r2SCAN-D4/SMD//B3LYP-D4 predicts that the aqueous cleavage of the Si-O bond of SiF3-OSi(OH)3 (a cluster model of SiO2) by water (helped by F⁻) (3 further explicit waters, etchant at 1 mol/L, associative path) (remark: this method missed its lab check) has a ΔGRC relative to isolated reactants (T = 25 °C) of -6.3 kJ/mol, a G(TS1) − ΣG(isolated reactants) at 25 °C (Si–O bond formation and 2 H transfers) of 17.9 kJ/mol, a Gibbs free energy of the intermediate (adduct) relative to the separated reactants at 25 °C of -35.2 kJ/mol and a Gibbs free energy of the product complex relative to the separated reactants at 25 °C of -26.7 kJ/mol. r2SCAN+rVV10 predicts that a 6-atom Pd cluster on bare GaN(10-10) (lowest heaped or upright form) has a minimum Pd-Pd interatomic distance in the cluster of 2.53 Å, a nearest-neighbor distance to a surface N atom of 2.14 Å, a sum of the Bader charges of the cluster atoms of -0.10 e, a total Hirshfeld spin moment of the cluster of 0.0 μ_B and a cluster–substrate binding energy excluding the relaxation of the detached cluster (positive = bound) of 9.47 eV. r2SCAN+rVV10//rev-vdW-DF2 gives *Ru(C2H4)Cl3 → *RuCl3 + *C2H4 on the Al-terminated (100) facet of RuAl (remark: this method puts whole depositions too far uphill; the program warned about an electronic state; a bond is so stretched that an adsorbate may be little more than its pieces) a ΔE_rxn (species adsorbed separately) of 1.26 eV. RPBE on r2SCAN+rVV10 geometries predicts that a short-circuited Ag(111)/HfO2(001)/Ag(111) capacitor with a polar Pca2_1 film (8 cation layers, mismatch taken up by straining the fcc Ag, abrupt interfaces, no domain walls, P = 0 taken at cubic fluorite) (remark: the same calculation in HSE06 missed its lab check) has an EC − EF at the interface that the polarisation points away from of 2.47 eV, an electron Schottky barrier height with polarization pointing toward the interface of 2.11 eV, a hole Schottky barrier height with polarization pointing away from the interface of 2.08 eV and a Schottky barrier for holes ΦBp (P toward the contact) of 2.45 eV. HSE06 gives the As_{Si} defect in α-quartz silica in P3_221 (net spin moment: 1 μB for charge 0, 0 μB for charge -1) (remark: one charge is never the lowest (negative U); such barriers missed their lab check, and real ones can be far lower) a classical electron capture barrier at charge 0 from the configuration coordinate diagram of 0.37 eV, a ΔEb for e⁻ capture (Marcus), initial charge state 0 of 0.47 eV, a classical barrier to hole trapping by the defect in charge state -1, from configuration-coordinate curves of 1.99 eV and a non-radiative hole-capture barrier by Marcus theory, starting from charge state -1 of 1.02 eV. PBE0-D3(BJ)//ωB97X-D3(BJ) predicts that gaseous TaCl5(PH3) (name: pentachloro(phosphine)tantalum) (remark: not checked against measurements; DFT may falsely share the charge between the ion's pieces) has an ionization energy (adiabatic, cation in loosely held pieces) of 9.26 eV. PBE0-D3(BJ)//ωB97X-D3(BJ) predicts that the gas-phase dissociation Mg(OH)(OiPr) → Mg(OiPr) + OH (remark: not checked against measurements) has a 0 K bond dissociation energy of 4.36 eV. r2SCAN ΔSCF on r2SCAN+rVV10 geometries gives an O atom (bonded to C) of intact adsorbed COS on clean Rh(111) (adsorbed at an areal density of 1.01/nm²) (remark: its lab check passed, but had no case like this; at best metastable, as a reacted form is lower) an O 1s binding energy (referenced to the Fermi level, calibrated to one measured line) of 532.63 eV.